{"compound": "VB3", "space_group": "Amm2, orthorhombic", "method": "r2SCAN meta-GGA", "enthalpy of formation [eV/atom]": -0.5}
{"compound": "Ba2CdIrO6", "space_group": "Fm-3m, cubic", "method": "r2SCAN meta-GGA", "enthalpy of formation [eV/atom]": -1.9}
{"compound": "LaPtAu11", "space_group": "C2/m, monoclinic", "method": "r2SCAN meta-GGA", "enthalpy of formation [eV/atom]": -0.3}
{"compound": "Ca2MgMoN4", "space_group": "Pmn21", "method": "r2SCAN meta-GGA", "enthalpy of formation [eV/atom]": -1.1}
{"compound": "La2MnRh3Ge4", "space_group": "P-4m2, tetragonal", "method": "r2SCAN meta-GGA", "enthalpy of formation [eV/atom]": -0.9}
{"compound": "GaUBr5", "space_group": "C2/c, monoclinic", "method": "r2SCAN+U", "enthalpy of formation [eV/atom]": -1.3}
{"compound": "YZrAs2", "space_group": "P4/mmm, tetragonal", "method": "r2SCAN meta-GGA", "enthalpy of formation [eV/atom]": -1.5}
{"compound": "Sc4RhIn3", "space_group": "P4/mmm, tetragonal", "method": "r2SCAN meta-GGA", "enthalpy of formation [eV/atom]": -0.7}
{"compound": "La3Mg7In2", "space_group": "R-3m, rhombohedral", "method": "r2SCAN meta-GGA", "enthalpy of formation [eV/atom]": -0.2}
{"compound": "CaMg5Ag2", "space_group": "Immm", "method": "r2SCAN meta-GGA", "enthalpy of formation [eV/atom]": -0.1}
{"compound": "PdF2-type zinc fluoride", "method": "r2SCAN meta-GGA", "enthalpy of formation [eV/atom]": -2.6, "measured": "ZnF2 (tetragonal, P42/mnm): formation enthalpy = -764 kJ/mol, or -2.64 eV/atom"}
{"compound": "KNpO2(CO3)", "space_group": "P6_3/mmc, hexagonal", "method": "r2SCAN meta-GGA", "enthalpy of formation [eV/atom]": -2.5}
{"compound": "antifluorite sodium polonide", "method": "r2SCAN+rVV10", "enthalpy of formation [eV/atom]": -0.9}
{"compound": "CmP3O9", "space_group": "C222_1, orthorhombic", "method": "r2SCAN meta-GGA", "enthalpy of formation [eV/atom]": -2.7}
{"compound": "Zr2NiGeSi", "space_group": "C2/m, monoclinic", "method": "r2SCAN meta-GGA", "enthalpy of formation [eV/atom]": -0.9}
{"compound": "MoIrZn", "space_group": "P4mm", "method": "r2SCAN meta-GGA", "enthalpy of formation [eV/atom]": -0.2}
{"compound": "Zr2Ag2In", "space_group": "Cmmm", "method": "r2SCAN meta-GGA", "enthalpy of formation [eV/atom]": -0.2}
{"compound": "Rb2TaOCl5", "space_group": "I4mm, tetragonal", "method": "r2SCAN+rVV10", "enthalpy of formation [eV/atom]": -2.2}
{"compound": "Sc2ZrAlO", "space_group": "P4/mmm", "method": "r2SCAN meta-GGA", "enthalpy of formation [eV/atom]": -1.5}
{"compound": "Sc3Au4Al2", "space_group": "C2/m, monoclinic", "method": "r2SCAN meta-GGA", "enthalpy of formation [eV/atom]": -0.8}
{"compound": "Y14ScZr", "space_group": "P4/mmm, tetragonal", "method": "r2SCAN meta-GGA", "enthalpy of formation [eV/atom]": 0.1}
{"compound": "La2RuIn3", "space_group": "P6_3/mmc, hexagonal", "method": "r2SCAN meta-GGA", "enthalpy of formation [eV/atom]": -0.5}
{"compound": "MgHf2Zr", "space_group": "P4/mmm, tetragonal", "method": "r2SCAN meta-GGA", "enthalpy of formation [eV/atom]": 0.1}
{"compound": "Y2TiRh4P3", "space_group": "P-4m2, tetragonal", "method": "r2SCAN meta-GGA", "enthalpy of formation [eV/atom]": -1.2}